First-principles data

With hybrid DFT (HSE06), we obtain for SrBaCl₄ in P4/mmm, no. 123 (SL with (m, n) = (1, 1)) a calculated band gap of 6.37 eV.
Calculations on Pd₅Zr in Cmmm, no. 65 with mBEEF yield an energy of formation of -0.66 eV/atom.
With PBEsol+DMFT, we obtain for YCuMnGe2 in I-4m2 (+0.75% uniaxial strain along [110]) a largest lasting moment of a d shell in the paramagnet of 3.121 μB and a largest instantaneous moment of a d shell of 3.349 μB.
Calculations on Ga₂Re₂YC in P4/mmm, no. 123 with HISS (remark: without LO-TO splitting) yield a top optical phonon of 586 cm-1.
Calculations on MoWZr₂ in P4mm, no. 99 with DFT (r2SCAN) yield a calculated band gap of 0.00 eV.
With r2SCAN+rVV10, we obtain for ZnAu₆Mo in P4/mmm, no. 123 a net moment of 0.45 μB/atom.
Calculations on SnPbGe2Te6 in P312 with DFT (LDA) yield a volume of 30.6 Å³/atom.
With hybrid DFT (HSE06), we obtain for CsKLi2ZrSe4 in P2 (-1% uniaxial strain along [100]) a calculated band gap of 3.38 eV.
Calculations on Mg2Hg2SSe3 in P3m1 with LMBJ yield a calculated smallest direct gap of 1.079 eV.
With HSE12s, we obtain for NiCu3 in Pm-3m (on the lattice of NiPt3) (remark: doubtful) a lowest optical phonon at the zone centre (negative if imaginary) of 117.5 cm⁻¹.
Calculations on CoNaF₆ in R-3, no. 148 (cell parameters taken from NaIrF₆) with hybrid DFT (HSE06) yield a largest spin moment on one atom of 1.708 μB.
With r2SCAN+SOC, we obtain for Zn₄AgAu₃ in R-3m, no. 166 (at 20 GPa) a density of states within about 0.2 eV of the Fermi level of 0.217 states/eV per atom.
Calculations on ZrHfB₄ in P6/mmm, no. 191 with PET-OMAD-S (machine-learned potential) yield a bulk modulus of 222 GPa.
Calculations on KSr3Zn2 in P4mm with DFT (r2SCAN) yield a volume of 39.6 Å³/atom.
With MACE-MPA-0 (machine-learned potential), we obtain for Na2ZnSnTe4 in I-4 a lowest optical phonon at the zone centre (negative if imaginary) of 34.33 cm⁻¹.
With rSCAN, we obtain for AlGaAsSb in Pmm2, no. 25 ((001) in-plane biaxial strain of -1.6%) a volume of 25.5 Å³/atom.
With WC, we obtain for Zr₃YN₄ in Pm-3m, no. 221 a volume of 12.3 Å³/atom.
With HSE12, we obtain for In₂Cu₃ in P-3m1, no. 164 a density of states within about 0.2 eV of the Fermi level of 0.207 states/eV per atom.
Calculations on Zn₄AuZr in P6/mmm, no. 191 ((11-20) in-plane biaxial strain of -0.8%) with DFT (r2SCAN) yield a strain normal to the (11-20) plane of 0.579 %.
With DFT (PBEsol), we obtain for Zr₃TaCN₃ in Pmm2, no. 25 a phonon-limited resistivity at 300 K of 21.1 μΩ cm.
Calculations on SnGaAg₂Sr in I4mm, no. 107 with AM05 yield a density of states within about 0.2 eV of the Fermi level of 0.434 states/eV per atom.
With MACE-MPA-0 (machine-learned potential), we obtain for Sr₉Te₂Se in C2/m, no. 12 an energy of formation of -0.82 eV/atom.
With PET-OMat-S (machine-learned potential), we obtain for ZnAuTi₂ in I4/mmm, no. 139 a shear modulus (Hill average) of 33.19 GPa, a Young's modulus (Hill average) of 90.55 GPa, an elastic constant C11 of 143.4 GPa, an elastic constant C12 of 78.74 GPa, an elastic constant C13 of 98.14 GPa and an elastic constant C33 of 180.7 GPa.
Calculations on Fe₂Y₂CSi₂ in C2/m, no. 12 (at 6 GPa) with hybrid DFT (HSE06) yield a density of states within about 0.2 eV of the Fermi level of 0.268 states/eV per atom.